First-principles data

At the PET-OMat-S (machine-learned potential) level, a (001)-oriented surface of cubic CoSe<sub>2</sub> (8.8 Å thick film) shows a surface energy σ of 0.32 J m⁻².

According to r²SCAN, Sn<sub>2</sub>AsP [P4/mmm] (remark: doubtful: it includes the strain energy of another functional's geometry) has an alloy formation enthalpy from the Fm-3m parent compounds SnP and SnAs of 13.74 meV atom⁻¹.

At the PBEsol level, a (11-20)-oriented surface of LaYO<sub>3</sub> [P3m1] (5.7 Å thick film) shows a conduction band minimum below the vacuum level of 1.32 eV.

At the PBE level, the neutral C<sub>i</sub> defect in AgPb [Pm-3m] (Ag-rich limit, 32-atom supercell) shows a defect formation energy of 3.98 eV.

According to PBE, the (100) surface of TiPdSi2 [Pmn21] (5.9 Å film) has a surface energy σ of 1.15 J m⁻².

According to PBE, a (110)-oriented surface of TaNbWC<sub>3</sub> [I4mm] (8.8 Å thick film) has a work function φ of 3.81 eV.

Experiment gives bulk In (phase not stated) a band gap of 0 eV (a metal, no gap). At the LDA level, a (111)-oriented surface of bcc In (5.5 Å thick film) shows a calculated electronic band gap of 0.00 eV.

At the PBEsol level, a (001) film of Mo (about 11 Å thick, with W for the outermost Mo) shows an electronic density of states near the Fermi level (within about 0.2 eV) of 0.938 states/eV per atom.

According to PBEsol+D3(BJ), a (110)-oriented surface of zinc-blende GaN (9.6 Å thick film) (remark: doubtful: it includes the strain energy of another functional's geometry) has a surface energy σ of 2.50 J m⁻².

According to HSE06, Ba<sub>2</sub>CoO<sub>4</sub> [Pnma] (remark: not the ground state; doubtful) has a calculated largest E<sub>g</sub> near the Fermi energy of 2.793 eV.

At the rev-vdW-DF2 level, an atomically thin sheet of graphite (C) [P6<sub>3</sub>/mmc] (N = 2 layers) shows a mean nearest-neighbour distance of 1.423 angstrom, a distance between the outermost atomic planes of 3.349 angstrom and an avg. interlayer spacing of 3.349 angstrom.

According to PBEsol, a (110)-oriented surface of rock-salt CsCl (12.2 Å thick film) has a conduction band minimum below the vacuum level of 1.25 eV.

At the r²SCAN level, a (110)-oriented surface of W<sub>6</sub>C<sub>5</sub> [C2/m] (8.7 Å thick film) shows a calculated electronic band gap of 0.00 eV.

According to LDA, InBi [P4/nmm] (remark: doubtful) has an electronic density of states near the Fermi level (within about 0.2 eV) of 0.284 states/eV per atom.

At the rev-vdW-DF2 level, a (001)-oriented surface of TiCoSi [Pnma] (10.3 Å thick film) shows a calculated electronic band gap of 0.00 eV.

According to rev-vdW-DF2, an atomically thin sheet of WMoO<sub>4</sub>Br<sub>4</sub> [Pm] (N = 2 layers) has a cleavage energy E<sub>cl</sub> of 0.11 J m⁻².